DFT (r2SCAN) predicts that cubic intermetallic ZrNi4In in F-43m has a volume of 13.4 Å³ per atom. PET-MAD gives a (0 0 1) slab of tetragonal intermetallic KPdSn3 in I4mm an adsorption energy of whole CO2 by a learned potential, which relaxed the structures of -0.80 eV.